With DFT (PBEsol), we obtain for a S dopant on a F site in CaF₂ (Fm3̄m) (substituted fraction x = 1/32) a total magnetization of the cell of 1 Bohr magnetons and a largest on-site spin moment of 0.576 Bohr magnetons.
With PW91, we obtain for a B dopant on a Si site in sinoite (N₂OSi₂) (substituted fraction x = 1/12) a total magnetization of the cell of 0.999 Bohr magnetons and a largest on-site spin moment of 0.272 Bohr magnetons.
With PBEsol+D3(BJ), we obtain for a N dopant on an O site (site 1 of 2) in Mg₂O₃Zn (Immm) (substituted fraction x = 1/15) a total magnetization of the cell of 1 Bohr magnetons and a largest on-site spin moment of 0.413 Bohr magnetons.
Calculations on Cl substituting for O in SrCu2O2 (Fddd) (1 in 12) with MS2 yield a total magnetization of the cell of 1 Bohr magnetons and a largest on-site spin moment of 0.208 Bohr magnetons.
With revTPSS, we obtain for a neutral Al-on-P antisite (next to 3 Al and 1 In) in InAl4P3As2 (R3m) (40-atom cell) (remark: doubtful) a total magnetization of the cell of 0.222 Bohr magnetons and a largest on-site spin moment of 0.030 Bohr magnetons.
Calculations on a Se dopant on a Br site in CsCl-type BrCs (substituted fraction x = 1/16) with PBE+D3 yield a total magnetization of the cell of 1 Bohr magnetons and a largest on-site spin moment of 0.337 Bohr magnetons.
Calculations on a Pt dopant on an Au site in AuBr (P4₂/ncm) (substituted fraction x = 1/16) with DFT-LDA (remark: doubtful) yield a total magnetization of the cell of 0.001 Bohr magnetons and a largest on-site spin moment of 0.000 Bohr magnetons.
Calculations on Zn substituting for Al (6-fold site) in Al2O3 (R3m) (1 in 14) with DFT-LDA (remark: doubtful: the moment doesn't fit the electron count, so bands are partly filled on this k-mesh) yield a total magnetization of the cell of 0.898 Bohr magnetons and a largest on-site spin moment of 0.089 Bohr magnetons.
Calculations on a Mg dopant on a Sn site in ordered Si₀.₅Ge₀.₂₅Sn₀.₂₅ (P4̄m2) (25% Mg-doped, under +2% (001) epitaxial strain) with AM05 (remark: doubtful) yield a total magnetization of the cell of 0.018 Bohr magnetons.
With DFT (PBEsol), we obtain for a neutral vanadium monovacancy (site 1 of 2) in InO₈V₂Y (I4̄) (24 atoms/cell) a total magnetization of the cell of 4.999 Bohr magnetons and a largest on-site spin moment of 0.724 Bohr magnetons.
Calculations on a Sc dopant on a Hf site (6-fold site) in Hf₇O₁₆Sr₂ (R3̄) (substituted fraction x = 1/7) with DFT (PBE) (remark: doubtful: the moment doesn't fit the electron count, so bands are partly filled on this k-mesh) yield a total magnetization of the cell of 0.873 Bohr magnetons and a largest on-site spin moment of 0.083 Bohr magnetons.
With r2SCAN+D4, we obtain for a neutral Gd antisite on the Li site in GdLiSe₂ (R3̄m) (28 atoms/cell) (remark: doubtful) a total magnetization of the cell of 56.74 Bohr magnetons and a largest on-site spin moment of 7.034 Bohr magnetons.
With DFT (PBEsol), we obtain for the neutral Cl self-interstitial in Cl₈Li₆Zn (Fm3̄m) (30 atoms/cell) a total magnetization of the cell of 1 Bohr magnetons and a largest on-site spin moment of 0.256 Bohr magnetons.
With r2SCAN meta-GGA, we obtain for Pt substituting for Li in Li2PNO6 (R32) (7.14% Pt) a total magnetization of the cell of 1 Bohr magnetons and a largest on-site spin moment of 0.808 Bohr magnetons.
Calculations on a neutral Ga monovacancy in GaP (32 atoms/cell) with DFT (PBE) (remark: doubtful: the moment doesn't fit the electron count, so bands are partly filled on this k-mesh) yield a total magnetization of the cell of 1.877 Bohr magnetons and a largest on-site spin moment of 0.135 Bohr magnetons.
Calculations on a neutral In monovacancy (site 4 of 4) in AsIn₄O₁₀P (P1) (32 atoms/cell) with vdW-DF2 (remark: doubtful: the moment doesn't fit the electron count, so bands are partly filled on this k-mesh) yield a total magnetization of the cell of 0.771 Bohr magnetons and a largest on-site spin moment of 0.203 Bohr magnetons.
Calculations on a Se dopant on a Cl site (site 2 of 4) in Cl₄FeK (P2₁/c) (substituted fraction x = 1/16) with r2SCAN meta-GGA yield a total magnetization of the cell of 19 Bohr magnetons and a largest on-site spin moment of 3.906 Bohr magnetons.
Calculations on a Zr dopant on an Y site in M-O₄TaY (C2/c) (substituted fraction x = 1/4) with r2SCAN meta-GGA yield a total magnetization of the cell of 1 Bohr magnetons.
With DFT (PBEsol), we obtain for a neutral In monovacancy in zincblende InN (32 atoms/cell) a total magnetization of the cell of 3.073 Bohr magnetons and a largest on-site spin moment of 0.496 Bohr magnetons.
With PBE+D3(BJ), we obtain for a neutral In monovacancy in Ga₃InS₂Se₂ (P3m1) (32 atoms/cell) (remark: doubtful) a total magnetization of the cell of 0.331 Bohr magnetons and a largest on-site spin moment of 0.053 Bohr magnetons.
Calculations on neutral interstitial Li in ordered Si₀.₇₅Ge₀.₂₅O₂ (C2) (24 atoms/cell) with RPBE yield a total magnetization of the cell of 1 Bohr magnetons and a largest on-site spin moment of 0.216 Bohr magnetons.
With PBE+D3(BJ), we obtain for a P dopant on an O site in portlandite CaH₂O₂ (substituted fraction x = 1/12) a total magnetization of the cell of 0.999 Bohr magnetons and a largest on-site spin moment of 0.357 Bohr magnetons.
With r2SCAN meta-GGA, we obtain for an Ir dopant on a Pd site in Br₆CaPd (R3̄) (substituted fraction x = 1/4) a total magnetization of the cell of 1 Bohr magnetons and a largest on-site spin moment of 0.530 Bohr magnetons.
Calculations on a neutral Sb monovacancy in AlSb (54 atoms/cell) with DFT (PBEsol) (remark: doubtful: the moment doesn't fit the electron count, so bands are partly filled on this k-mesh) yield a total magnetization of the cell of 0.750 Bohr magnetons and a largest on-site spin moment of 0.048 Bohr magnetons.
With r2SCAN meta-GGA, we obtain for a P dopant on a Se site in ordered MgSe₀.₂₅Te₀.₇₅ (P4̄m2) (substituted fraction x = 1/4) a total magnetization of the cell of 1 Bohr magnetons and a largest on-site spin moment of 0.314 Bohr magnetons.
With rSCAN, we obtain for a neutral Al monovacancy (site 2 of 2) in Al₃In₃N₈Sc₂ (Cmm2) (32 atoms/cell) a total magnetization of the cell of 2.999 Bohr magnetons and a largest on-site spin moment of 0.529 Bohr magnetons.
Calculations on an In dopant on a Ca site in CaLu₂S₄ (I4₁/amd) (substituted fraction x = 1/4) with BLYP+D3 (remark: doubtful) yield a total magnetization of the cell of 0.000 Bohr magnetons and a largest on-site spin moment of 0.000 Bohr magnetons.
With DFT (PBEsol), we obtain for a neutral Se vacancy (site 3 of 4) in MnBi2Se4 (P-1) (28-atom cell) (remark: not the ground state) a total magnetization of the cell of 20 Bohr magnetons and a largest on-site spin moment of 4.094 Bohr magnetons.
Calculations on a neutral Si monovacancy (site 2 of 2) in GeO₈Si₂Sn (Pm) (48 atoms/cell) with DFT (PBEsol) (remark: doubtful: the moment doesn't fit the electron count, so bands are partly filled on this k-mesh) yield a total magnetization of the cell of 3.749 Bohr magnetons and a largest on-site spin moment of 0.432 Bohr magnetons.
With DFT-LDA, we obtain for a vanadium dopant on a Ti site in PX-phase O₃PbTi (25% V-doped) a total magnetization of the cell of 0.997 Bohr magnetons and a largest on-site spin moment of 0.998 Bohr magnetons.
Calculations on a Cu dopant on a Zn site (site 2 of 3) in 6H-SZn (substituted fraction x = 1/18) with PBE+D3(BJ) (remark: doubtful) yield a total magnetization of the cell of 0.121 Bohr magnetons and a largest on-site spin moment of 0.041 Bohr magnetons.
Calculations on NO₇Si₄ (P1) (dopants close together) with PBE+D3(BJ) yield a total magnetization of the cell of 2 Bohr magnetons and a largest on-site spin moment of 0.987 Bohr magnetons.